Calculated properties

Q: What does DFT-LDA give for In3Al2GaSb6 (#157)?
A: The calculated band gap is 0.00 eV.

Q: What does HSE give for LuIr2Al3 (P6/mmm)?
A: The calculated band gap is 0.00 eV.

Task: estimate the HISS result for InGa6Sb7 (I-4m2).
Answer: calculated band gap 0.90 eV

In experiments on unstrained CdSe (hexagonal, P63mc), the band gap is 1.75 eV.
Q: What does HSE give for CdSe (#160) (keeping the CdS lattice)?
A: The calculated band gap is 1.87 eV.

Q: What does GGA-PBEsol give for Cs2Ag2ZnHgSe4 (#21) (remark: doubtful: it relaxed to a cell whose proportions differ from the given one's by over 8%)?
A: The calculated band gap is 0.34 eV.

Q: What does r2SCAN0 give for KAgO (#129)?
A: The calculated band gap is 2.17 eV.

Experiment gives unstrained TiSi2 (face-centred orthorhombic, Fddd) a band gap of 0 eV (a metal, no gap).
Task: estimate the PBEsol+DMFT result for C54 TiSi2 (Fddd) (+1% biaxial strain in the (010) plane).
Answer: calculated band gap 0.00 eV

Q: What does HISS give for quaternary Heusler CrFeCoGe?
A: The calculated band gap is 0.00 eV.

Measurements on unstrained La2O3 (P-3m1) find a band gap of 6.0 eV.
Task: estimate the r²SCAN result for hexagonal La2O3 (P-3m1) (+1.5% uniaxial strain along [1-100]).
Answer: calculated band gap 4.16 eV

Q: What does rVV10 give for Bi4Sb2S3 (#164) (under biaxial strain of +2.25% in the (0001) plane)?
A: The calculated band gap is 0.30 eV.

Task: estimate the HISS result for MgSn5 (R32).
Answer: calculated band gap 0.00 eV

Task: estimate the r2SCAN0 result for In2GaPAs2 (Imm2).
Answer: calculated band gap 1.61 eV